Calculated properties

We ran r2SCAN+rVV10 on KSc3Te5 (C2/m, #12) and found that its 3p-projected electron count per K site in the occupied bands is 6.0, its centre of gravity of the occupied K 3p states with respect to the top of the valence band is -14.61 eV, its 3d-projected electron count per Sc site in the occupied bands is 1.7, its 5s-projected electron count per Te site in the occupied bands is 1.8, its centre of gravity of the occupied Te 5s states with respect to the top of the valence band is -10.76 eV and its 5p-projected electron count per Te site in the occupied bands is 4.7. We ran DFT-r2SCAN on LaMgPd2Zn2 (P-3m1, #164) and found that its unscreened plasma energy of the conduction electrons is 4.71 eV, its unscreened plasma energy (minimum over polarisation directions) is 3.58 eV, its lowest volume plasmon energy Ep is 11.29 eV, its negative of the ratio of the real to the imaginary part of the permittivity at 633 nm is 0.82, its solar absorptance of an opaque sample is 34 % and its VLT (10 nm film) is 37 %.